Simulation summary

formula & space group & case & theory & remark & harmonic average of the effective mass of holes over crystal directions [m0] \\
\hline
Al$_{8}$C$_{4}$S$_{3}$O & R3m & - & r2SCAN & doubtful & 0.521 \\
Pb$_{4}$HfZrSn$_{2}$O$_{12}$ & Amm2 & - & PBE & - & 0.701 \\
Al$_{3}$As$_{2}$Sb & Imm2 & - & PBEsol & doubtful & 0.214 \\
orthorhombic stannous selenide & Pnma & nanosheet, 4 layers & LDA & - & 0.254 \\